compound  theory  remark  result
Sb-doped Ag (dilute limit, −1.5 GPa, 370 °C)  GGA-PBEsol  positive pressure is hydrostatic tension  solute-induced relaxation volume 6.74 Å3; attempt frequency Γ0 2.10 THz
antimony in copper at 200°C  GGA-PBEsol  -  solute-induced relaxation volume 10.9 Å3; attempt frequency Γ0 3.22 THz
Pb-doped Cu (dilute limit, +1.5 GPa, 300 °C)  GGA-PBEsol  positive pressure is hydrostatic tension  solute-induced relaxation volume 13.5 Å3; attempt frequency Γ0 2.24 THz
tantalum in copper at 410°C  VASP (PBE)  -  solute-induced relaxation volume 8.42 Å3; attempt frequency Γ0 3.97 THz; diffusion activation energy Q_solute 1.75 eV; decimal logarithm of the solute diffusion coefficient in square centimetres per second -15.02